When hcp Au is calculated with HSE12s, the mean density of states in a window of roughly ±0.2 eV centred on E_F is 0.241 states/eV per atom and the mean Fermi velocity ⟨v_F⟩ is 16.11 10⁵ m/s.
When CuAu2In (P4/mmm, #123) (on the lattice of PdAu2In) is calculated with DFT-r2SCAN, the mean density of states in a window of roughly ±0.2 eV centred on E_F is 0.293 states/eV per atom and the mean Fermi velocity ⟨v_F⟩ is 12.17 10⁵ m/s.
When HgCu4 (I4/m) (+2% uniaxial strain along [110]) is calculated with DFT-HSE06, the mean density of states in a window of roughly ±0.2 eV centred on E_F is 0.231 states/eV per atom, the strain energy is 0.980 meV per atom and the uniaxial stress (+ tensile, − compressive) is 0.982 GPa.
When Si4C3Ge (Pmm2, #25) (+2% biaxial strain in the (001) plane) is calculated with DFT-HSE06, the mean density of states in a window of roughly ±0.2 eV centred on E_F is 0.076 states/eV per atom and the mean in-plane stress σ_∥ (positive = tensile) is 6.207 GPa.
When BaAl2PtSi (I4mm, #107) is calculated with optB86b-vdW, the mean density of states in a window of roughly ±0.2 eV centred on E_F is 0.446 states/eV per atom.
We ran DFT-HSE06 on LaRu2Si2B (P4/mmm, #123) and found that its mean density of states in a window of roughly ±0.2 eV centred on E_F is 0.298 states/eV per atom, its modulus of rigidity (Hill average) is 118.8 GPa, its Hill Young's modulus E_H is 292.2 GPa, its elastic stiffness coefficient c11 is 402.0 GPa, its elastic stiffness coefficient c12 is 129.9 GPa and its elastic stiffness coefficient c13 is 68.52 GPa.
When TaCuRhZn (I-4m2, #119) is calculated with DFT-PBEsol, the mean density of states in a window of roughly ±0.2 eV centred on E_F is 1.125 states/eV per atom, the mean Fermi velocity ⟨v_F⟩ is 1.428 10⁵ m/s, the intraband plasma energy for polarisation parallel to the c axis is 2.727 eV and the product of resistivity and electron mean free path along the c direction is 10.14 10⁻¹⁶ Ω m².
When HfZrMoPt (P4mm, #99) is calculated with DFT-r2SCAN, the mean density of states in a window of roughly ±0.2 eV centred on E_F is 0.659 states/eV per atom, the mean Fermi velocity ⟨v_F⟩ is 4.099 10⁵ m/s, the orientationally averaged unscreened plasma frequency is 4.747 eV, the Drude ħω_p (ab-plane component) is 4.966 eV, the intraband plasma energy for polarisation parallel to the c axis is 4.277 eV and the directionally averaged resistivity–mean free path product is 12.25 10⁻¹⁶ Ω m².
When ZrPdGeSi (Pmn21, #31) (on the lattice of ZrNiGeSi) is calculated with DFT-HSE06, the mean density of states in a window of roughly ±0.2 eV centred on E_F is 0.187 states/eV per atom.
We ran BLYP on PtAg (P63/mmc, #194) and found that its mean density of states in a window of roughly ±0.2 eV centred on E_F is 0.464 states/eV per atom and its mean Fermi velocity ⟨v_F⟩ is 7.803 10⁵ m/s.
When Ti4HfC4 (I4/m, #87) is calculated with DFT-r2SCAN, the mean density of states in a window of roughly ±0.2 eV centred on E_F is 0.267 states/eV per atom.
We ran DFT-PBEsol on Cu3Al (Imm2, #44) (on the lattice of Ag3Al) and found that its mean density of states in a window of roughly ±0.2 eV centred on E_F is 0.361 states/eV per atom and its mean Fermi velocity ⟨v_F⟩ is 8.431 10⁵ m/s.